Q: What does RPBE give for Sc substituting for Al at the Σ3 (112)[1-10] symmetric tilt grain boundary in L12 Al3Sc (0.61 solute atoms per nm²) (remark: not checked against measurements)?
A: The segregation energy from the same sort of site in bulk Al$_3$Sc (negative if bound) at the most stable site is -1.57 eV.